First-principles data

compound & symmetry & system & functional & remark & result \\
\hline
CaAuTl & Pnma & - & DFT (r2SCAN) & - & calculated E_g 0.00 eV \\
CrVO4-type VPO4 & Cmcm & - & DFT (r2SCAN) & - & formation energy per atom -2.55 eV/atom \\
augelite (Al2(PO4)(OH)3) & - & - & diffusion Monte Carlo on cohesion (with LDA's fixed nodes) & - & DMC cohesive energy 5.25 eV/atom \\
MgIn2GeN4 & #7 & - & DFT (r2SCAN) & - & bulk modulus 150 GPa \\
half-Heusler ZrCoBi & - & - & hybrid DFT (HSE06) & - & calculated minimum vertical gap between the valence and conduction bands 2.31 eV \\
V8Co & #148 & (5-1-43) slab & DFT (r2SCAN) & - & WF 3.99 eV \\
Rh2Al5 & P63/mmc & - & DFT (r2SCAN) & - & crystallographic density D_x 5.35 g/cc; ΔE vs. competing phases -34 meV/atom; energy of cohesion 4.92 eV/atom; D(E_F) 0.08 per eV per atom \\
PZT 40/60 & #25 & - & DFT (PBEsol) & - & formation energy per atom -2.42 eV/atom \\
laihunite (Fe3Si2O8) & - & - & PBEsol+DMFT at 600 K, paramagnetic & - & maximum DMFT instantaneous local moment √⟨m_z²⟩ 4.79 μB; maximum persistent local magnetic moment along one axis in the paramagnetic state (DMFT) 4.76 μB \\
KCr3S5 & #12 & - & DFT (r2SCAN) & - & crystallographic density D_x 3.42 g/cc; ΔE vs. competing phases -2 meV/atom; energy of cohesion 4.08 eV/atom \\
CuMg2InS4 & #121 & - & DFT (r2SCAN) & - & bulk modulus 66 GPa \\
Cu2ZnGeTe4 & I-42m & - & r2SCAN+rVV10 & - & cell volume per atom 26.8 Å3/atom \\
CdGa4As4S & #160 & - & AMSET (on r2SCAN's bands) & - & electron mobility in the cell 3216.1 cm²/(V s); hole mobility in the cell 329.6 cm²/(V s) \\
half-Heusler NbCoSn & - & (331) slab, ISPIN = 1 & DFT (r2SCAN) & may be polar & surface formation energy 2.37 J m⁻² \\
CuAlTeSe & #9 & - & DFT (r2SCAN) & - & optical dielectric constant calculated with r2SCAN 7.88 \\
HfZr3C2 & #166 & - & DFT (r2SCAN) & - & formation energy per atom -0.75 eV/atom \\